{"formula": "Be₁₃Si₃B₆C₂", "sg": "No. 115", "xc": "r²SCAN", "bulk elastic modulus [GPa]": 172}
{"formula": "Zn₂SiO₄", "sg": "No. 122", "xc": "PBEsol", "net magnetization [Bohr magnetons per atom]": 0.00}